HfB [Cmcm, #63] by PET-OMat-S (machine-learned potential) -> ΔHf -0.72 eV atom⁻¹ [experiment: HfB (phase not stated): formation enthalpy -47 kcal/mol (298 K)]
ordered Cu₂MgSi₀.₅Ge₀.₅Se₂S₂ [Amm2, #38] by r2SCAN -> ΔHf -0.70 eV atom⁻¹
PtTaNbTe₆ [Cm, #8] by rVV10 -> ΔHf -0.30 eV atom⁻¹
Ag₃Hg₂In₃Te₈ [P4̄, #81] by LDA (remark: doubtful: it includes the strain energy of another functional's geometry) -> ΔHf -0.17 eV atom⁻¹
RbLiSe [P4/nmm, #129] by PET-MAD-S 1.6 (machine-learned potential) -> ΔHf -1.39 eV atom⁻¹
AcAt₃ [P6₃/m, #176] by HSE06 -> ΔHf -1.96 eV atom⁻¹
W2MoGe3Si3 [I4mm] by PET-OMAD-S (machine-learned potential) -> ΔHf -0.29 eV atom⁻¹
ZnGa₂O₄ spinel by WC (remark: doubtful: it includes the strain energy of another functional's geometry) -> ΔHf -1.85 eV atom⁻¹
Rb₂IrO₂F₄ [C2/m, #12] by HSE06 -> ΔHf -1.82 eV atom⁻¹
Sc₁₀Ga₃As₃ [P6̄2m, #189] by LAK (remark: doubtful: it includes the strain energy of another functional's geometry) -> ΔHf -0.85 eV atom⁻¹
ordered Sr₀.₅Ca₀.₅Mg₀.₂₅Zn₀.₇₅ [Fmmm, #69] by PBEsol -> ΔHf -0.12 eV atom⁻¹
ordered GeMgS₁.₅Te₀.₅ [Cm, #8] by PBEsol -> ΔHf -0.73 eV atom⁻¹
WSSe [Pnma, #62], 2D form, layer number N = 1 by HSE06+D3(BJ) (remark: doubtful: it includes the strain energy of another functional's geometry) -> ΔHf -0.66 eV atom⁻¹
Pd₈AgTe₂ [C2/m, #12] by PBEsol -> ΔHf -0.22 eV atom⁻¹
V₂IrC [P6₃/mmc, #194] by r2SCAN+SOC (remark: doubtful: it includes the strain energy of another functional's geometry) -> ΔHf -0.65 eV atom⁻¹
Ge2ZrF8 [C2/m] by HSE06 (remark: doubtful: it includes the strain energy of another functional's geometry) -> ΔHf -2.89 eV atom⁻¹
ordered Hf₀.₅Zr₀.₅Se₀.₅S₀.₅Te [C2/m, #12] by SevenNet-0 (machine-learned potential) (remark: doubtful: it includes the strain energy of another functional's geometry) -> ΔHf -1.11 eV atom⁻¹
BaAl4O7 [Pmn21] by WC (remark: doubtful: it includes the strain energy of another functional's geometry) -> ΔHf -3.03 eV atom⁻¹
CsLaTe2 [R-3m] by r2SCAN+D3(BJ)-ATM -> ΔHf -1.77 eV atom⁻¹
Ag₂SiSe₃ [P2₁/c, #14] by r2SCAN+rVV10 (remark: doubtful: it includes the strain energy of another functional's geometry) -> ΔHf -0.30 eV atom⁻¹
TiMoGe [Pnma, #62] by LDA (remark: doubtful: it includes the strain energy of another functional's geometry) -> ΔHf -0.51 eV atom⁻¹
SrNiCuSi [P6̄m2, #187] by r2SCAN -> ΔHf -0.41 eV atom⁻¹
TiPt₂CuAl₂ [P2/m, #10] by HSE06 (remark: doubtful: it includes the strain energy of another functional's geometry) -> ΔHf -0.58 eV atom⁻¹
CsTlO₂ [R3̄m, #166] by HSE06 -> ΔHf -0.86 eV atom⁻¹
AgSn4 [Ccce] by SCAN (remark: doubtful: it includes the strain energy of another functional's geometry) -> ΔHf 0.09 eV atom⁻¹
PrFeSi [P4/nmm, #129] by r2SCAN (remark: doubtful: the cell isn't fully relaxed) -> ΔHf -0.23 eV atom⁻¹
Y₂RhGa₃ [P6₃/mmc, #194] by PBEsol -> ΔHf -0.78 eV atom⁻¹
Mn₂Cr₃AlSe₈ [R3̄m, #166] by LDA (remark: doubtful: it includes the strain energy of another functional's geometry) -> ΔHf -0.31 eV atom⁻¹
Cs2AgAuTe2 [P-6m2] by LDA (remark: doubtful: it includes the strain energy of another functional's geometry) -> ΔHf -0.62 eV atom⁻¹
ordered In₀.₂₅Ga₀.₇₅P₀.₂₅As₀.₇₅ [P1, #1] by r2SCAN -> ΔHf -0.42 eV atom⁻¹
Ni4Cu3Al [I4/mmm] by HSE06 (remark: doubtful: it includes the strain energy of another functional's geometry) -> ΔHf -0.11 eV atom⁻¹
SrCa₃Zn [Cm, #8] by PBEsol -> ΔHf -0.06 eV atom⁻¹